{"compound": "gaseous PH2(OEt)", "system": "name: ethoxyphosphine", "method": "ωB97X-D3(BJ)", "P–H interatomic distance (central atom to ligand) [angstrom]": 1.428, "P–O interatomic distance [angstrom]": 1.635, "θ(H–P–H) [deg]": 92, "H–P–O angle [deg]": 100}